DFT results

Q: What does PBE give for CrNiAl (Amm2)?
A: The formation energy per atom is -0.12 eV per atom.

Task: estimate the r²SCAN result for CN3Ti4 (Pm-3m) (at a pressure of 7.5 GPa).
Answer: polycrystalline Poisson's ratio ν (Hill average) 0.212, polycrystalline P-wave velocity 10.73 km s⁻¹, polycrystalline shear wave velocity 6.491 km s⁻¹ and Debye temperature from elastic wave velocities 1013 K